Calculated properties

- FeNbO4 [C2/m], start: r²SCAN: spin-polarised G₀W₀@r²SCAN margin from the conduction edge up to the lowest empty d level by G0W0 from r2SCAN 0.00 eV
- Np1 Ru6 Sc5 [Cmmm], (010) face: r2SCAN adsorption energy of whole H2O in r2SCAN -0.91 eV
- diopside (calcium magnesium disilicate): r2SCAN energy of a vacancy of O in a face 5.11 eV
- Ce1 Ge1 Rh2 Si1 [I4mm], (001) face: RPBE adsorption energy of O by RPBE -1.74 eV, adsorption energy of N by RPBE -1.36 eV, adsorption energy of N less that of O by RPBE 0.38 eV
- C1 Th2 [R-3m], (10-14) face: r2SCAN surface energy 1.01 J/m²
- Ag8Mg16Ga7AlTe32 [I-42m], (110) surface: r2SCAN surface energy 0.33 J/m²
- O6 Se2 Te1 [P21/c]: HSE06 calculated least direct gap 2.97 eV, calculated band gap with spin-orbit coupling 2.61 eV
- CdBe4Te5 [I-4m2]: HSE06 calculated band gap 2.48 eV
- Ho2HgO4 [C2/m], (100) surface: r2SCAN surface energy 0.68 J/m²
- Ag1 O6 Sb1 Te1 [P-31c]: r2SCAN volume 13.8 Å³ per atom
- N4 Sc1 Ti4 [I4/m]: r2SCAN calculated band gap 0.00 eV
- Fe2 Ta1 [P63/mmc], elements: metals: r2SCAN energy of the cheapest swap of two unlike atoms 0.87 eV
- C3 Sc1 Ta2 [Immm], (103) face: r2SCAN adsorption energy of whole H2 in r2SCAN -0.13 eV
- As1 Bi1 Ni1 O5 [P-1]: r²SCAN+U+rVV10 density 6.85 g/cm³, energy above competing phases 3 meV/atom
- Zr2In2N [P-3m1]: r2SCAN calculated band gap 0.00 eV
- Au2 Si2 Y5 [Cmce]: r2SCAN bulk modulus 80 GPa
- Au3 Rb1 Se2 [P-3m1]: DD-r²SCANH with spin-orbit coupling excess of the least direct gap over the band gap by DD-r2SCANH 0.52 eV
- N2 Sc1 Ta1 [P63/mmc], (10-10) face: r2SCAN (remark: on (10−10), next to Ta) barrier to splitting adsorbed H2O in r2SCAN 0.14 eV, energy of H2O's fragments side by side in r2SCAN -3.56 eV, transition-state energy for splitting H2O in r2SCAN -0.617 eV
- LiNbO3-type lithium metatantalate, Ge dopant on a Ta site: r²SCAN, against HSE06's band edges defect's donor level, below the conduction-band bottom 4.25 eV, defect's acceptor level, above the valence-band top 1.13 eV, defect's deepest level, from the nearer band edge 1.13 eV
- Zr3AsTe3 [P21/m]: r²SCAN+rVV10 net magnetic moment 0.00 μB per atom
- Ag1 Al1 Se4 Zn2 [I-42m]: r2SCAN electronic permittivity by r2SCAN 6.34
- Cu1 Na1 Te2 [P4/nmm]: r²SCAN+rVV10 formation energy -0.44 eV per atom
- thortveitite-type indium pyrosilicate, carriers: electrons: HSE06 electron mass in HSE06, in the lightest direction 0.37 mₑ, electron mass in HSE06, in the heaviest direction 0.43 mₑ, assured density-of-states mass of the electrons in HSE06 0.38 mₑ, complexity factor of the electrons in HSE06 1, assured complexity factor of the electrons in HSE06 1, least vertical distance from the electrons' band to the next, near its edge, in HSE06, up to 5 eV 3.52 eV
- Mg3 S2 Se1 [Cc]: HSE06 calculated band gap 4.10 eV
- Ge4 Ir3 [Pnma], (011) face: r2SCAN surface energy 1.20 J/m²
- CaAl2O4 (calcium monoaluminate) [P21/m]: an optimally tuned hybrid (PBE-based) calculated excess of the least direct gap over the band gap, by the optimally tuned hybrid 0.00 eV, tuned share of exact exchange at short range 33.6 %, spread of the Wannier function that it's tuned on 0.96 Å²
- Ge3 Hf3 Zr2 [Cmcm]: r2SCAN formation energy -0.81 eV per atom
- In6 Se7 [P21/m]: a learned potential, on slabs that it relaxed and DFT didn't mean surface energy of the equilibrium shape, from slabs that a learned potential relaxed and DFT didn't 0.41 J/m², share of the equilibrium shape on its main form of face, from slabs that a learned potential relaxed and DFT didn't 24 %, flatness of the equilibrium shape, from slabs that a learned potential relaxed and DFT didn't 1.22, elongation of the equilibrium shape, from slabs that a learned potential relaxed and DFT didn't 1.095, sphericity of the equilibrium shape, from slabs that a learned potential relaxed and DFT didn't 0.91
- Ge1 Pd5 Ti1 [P4/mmm], (101) face: r2SCAN work function 4.49 eV
- K2MgZnF6 [P4/mmm]: r²SCAN+rVV10 density 3.67 g/cm³, energy above competing phases 1 meV/atom, cohesive energy 4.30 eV/atom
- V3Si2O8 [P21/c]: r2SCAN (remark: the magnetic order is undecided) net magnetic moment 0.54 μB per atom
- Mg2 Rb2 S3 [C2/m]: r2SCAN net magnetic moment 0.00 μB per atom